At the OFR2 level, RbSe₂Yb in R3̄m ((0001)-plane biaxial strain: +1%) (remark: 4f levels left out) shows a calculated Eg^dir of 2.917 eV.

At the RS-DDH level, MoCl6 in P-31m (at 1 GPa) shows a calculated Eg^dir of 2.026 eV.

According to RS-DDH, FHg in I4/mmm (at a pressure of 1 GPa) has a calculated Eg^dir of 3.967 eV.

According to DFT-LDA, LaN₂O₂SiY in P3m1 (fixed LaYCN₂O₂ cell) has a calculated Eg^dir of 1.054 eV.